Simulation summary

Compound & Symmetry & System & observed & Method & Remark & Result \\
\hline
1T-TiSeS & P3m1 & 1 + 1 superlattice & - & r2SCAN+D3(BJ) & - & cell volume per atom 20 Å3/atom \\
fluorite-type barium dichloride & - & - & - & PBE & - & polycrystalline shear modulus in the Voigt-Reuss-Hill approximation 11.77 GPa; Young's modulus (Voigt–Reuss–Hill average) 31.18 GPa; elastic modulus C$_{11}$ 51.45 GPa; elastic modulus C$_{12}$ 18.85 GPa; elastic modulus C$_{44}$ 9.44 GPa; polycrystalline Poisson's ratio ν (Hill average) 0.325 \\
dhcp aluminium & - & - & Al (phase not stated): band gap = 0 eV (a metal, no gap) & WC & - & calculated energy band gap 0.0 eV \\
GaInSeTe & - & ultrathin sheet & - & PBE+D3(BJ) & doubtful & VBM depth below vacuum 5.9 eV \\
CuPt-ordered AlGaAs$_2$ & R3m, No. 160 & - & - & GW (G0W0 from PBE) & - & calculated energy band gap 1.4 eV \\
Hg4TeSSe2 & P3m1 & (2+2) SL & - & PET-OMAD-S (machine-learned potential) & - & cell volume per atom 29 Å3/atom \\
MoWS3Se & P3m1 & 2 + 2 superlattice & - & PBE+D3(BJ) & - & theoretical density 7.028 g/cc; average distance from each atom to its closest neighbor 2.426 angstrom; lattice parameter along the a axis 3.182 angstrom; c-axis lattice parameter 24.52 angstrom; Mo–neighbour distance averaged over the 6 closest atoms 2.432 angstrom; W–neighbour distance averaged over the 6 closest atoms 2.440 angstrom \\
Sn$_3$HfSe$_8$ & Cm, No. 8 & - & - & PBE+D3(BJ) & - & calculated energy band gap 0.0 eV \\
Cs2Pb2Br3Cl3 & R-3m & 1 + 1 superlattice & - & PBE+D3(BJ) & doubtful: it includes the strain energy of another functional's geometry & E$_f$ -1.6 eV per atom \\
SnSiC$_2$ & P6$_3$mc, No. 186 & - & - & PBE & - & lattice parameter along the a axis 3.342 angstrom; c-axis lattice parameter 11.05 angstrom; theoretical density 5.311 g/cc; average distance from each atom to its closest neighbor 1.966 angstrom; Si–neighbour distance averaged over the 4 closest atoms 1.978 angstrom \\
WMoSe2S2 & P-6m2 & 2 + 2 superlattice & - & LDA & doubtful: it includes the strain energy of another functional's geometry & E$_f$ -0.8 eV per atom \\
Sn2SSeTe2 & P3m1 & - & - & r2SCAN & doubtful: it includes the strain energy of another functional's geometry & E$_f$ -0.2 eV per atom \\